Simulation summary

Crystal & Case & Theory & Remark & Result \\
\hline
the aqueous cleavage of the Si-N bond of SiF3-N(SiH3)2 (a cluster model of silicon nitride) by HF with H3PO4 & 3 further explicit waters, etchant at 1 mol/L, its parts already together, associative path & PBE0-D3(BJ)/SMD//B3LYP-D4 & this method missed its lab check & G(reactant complex) − G(separated reactants) at 25 °C 33.3 kJ/mol; first transition-state free energy with respect to infinitely separated reactants (silicon–fluorine bond formation and hydrogen transfer, 25 °C) 36.3 kJ/mol; free energy of intermediate 1 (adduct) at 25 °C with respect to the separated reactants 12.3 kJ/mol; free energy of the second transition state (2 hydrogen transfers) with respect to the isolated reactants at 25 °C 25.9 kJ/mol; ΔG(IM2) relative to isolated reactants (adduct, T = 25 °C) 9.5 kJ/mol; G(TS3, Si-O forming) − G(separated reactants) at 25 °C 21.5 kJ/mol \\
a-HfO$_{2}$ (6.7 OH/nm²) & reaction O-H* + HfCp2Cl2 → O-Hf(C5H5)2Cl* + HCl (HfCp2Cl2 = dichlorobis(cyclopentadienyl)hafnium) at a full inhibitor layer of (dimethylamino)trimethylsilane (bound by SiMe3(NMe2) + H* → SiC3H9* + C2H7N; 2.5 per nm²), in-plane cell area 1.19 nm², pressure of the gas 10 Pa & transition-state theory on HSE06-D3(BJ)//r²SCAN+rVV10 & not checked against measurements; one patch of a glass that a learned potential made; with estimated vibrations & Arrhenius activation energy E$_{a}$ with the adsorbed state as initial state, T = 250 °C 1.87 eV; log10 k$_{fwd}$ (k$_{fwd}$ in s⁻¹, adsorbed reactant) at 250 °C -4.6; log10 of the reaction probability at 250 °C -18.6 \\